Compound; Space group; Theory; Wavelength (dip in reflectance) [nm]; Reflectance (dip in reflectance) [%]
Y2PdGa2; P4/mbm; r²SCAN; 450; 36
Sc₄Ni₂Ru; R-3m; r²SCAN; 600; 38
Sc6FeIn2; P-62m; r²SCAN; 540; 41
TiVCrMn; P4mm; r²SCAN; 620; 45
CaGaSi; P63/mmc; r²SCAN; 690; 34
Ba2Zn3Ge; Fmmm; r²SCAN; 480; 36
Ni₅SiSb; P4/mmm; r²SCAN; 400; 38
ordered In₂.₅Ga₀.₅Sn₂; P4/mmm; r²SCAN; 540; 82
TiTaAlC; P-3m1; r²SCAN; 500; 41
ErMgSn; I4/mmm; r²SCAN; 670; 43
ZrIrPdZn; F-43m; r²SCAN; 480; 38
HfRuIrGa; F-43m; r²SCAN; 450; 41
Ca₂Zn₃Al₅; P-4m2; r²SCAN; 520; 59
CuGaAl; P4/nmm; r²SCAN; 600; 43
GdPdTl; P-62m; r²SCAN; 510; 46
BaMg₂GaGe; I4mm; r²SCAN; 510; 43
ScZn12; I4/mmm; r²SCAN; 660; 59
ZrPt; Pm-3m; r²SCAN; 430; 16
La₅GeBi₄; I4/m; r²SCAN+rVV10; 530; 32
Sr₃Au₄Sb₄; Immm; r²SCAN+rVV10; 410; 41
ordered Hf₀.₅Zr₂.₅Al; Pbam; r²SCAN; 630; 53
YZn₁₂; I4/mmm; r²SCAN; 670; 60
Sc₄BiSe₂; Cmcm; r²SCAN; 460; 29
Mg₂Pd₂In; Immm; r²SCAN; 460; 46